Computed values

compound  space group  functional  mean Ge–neighbor distance (7 nearest neighbors) [Å]  mean Si–neighbor distance (7 nearest neighbors) [Å]
Ca2In4Si3Ge  Cm, #8  PBEsol  2.880  2.862